First-principles data

| Compound | Space group | Case | Theory | Volume [A^3/atom] |
|---|---|---|---|---|
| Ti3Co2PdSi3 | Cm | - | DFT-PBEsol | 14 |
| LuCo2As2 | I4/mmm | - | hybrid DFT (HSE06) | 15 |
| Sc4PSeS2 | Imma | Imma order with 62% unlike pairs | PET-OMat-S (machine-learned potential) | 19 |
| K2Li4LuScSb4 | C2/m | - | DFT-PBEsol | 26 |
| In2AlPAs2 | P-3m1 | - | DFT (r2SCAN) | 21 |
| Nb3Mo13 | Amm2 | at 20 GPa | DFT-PBEsol | 15 |
| V2RhCo | P4/mmm | - | hybrid DFT (HSE06) | 12 |
| Hf3Pt | Pm-3n | - | PET-OMat-S (machine-learned potential) | 20 |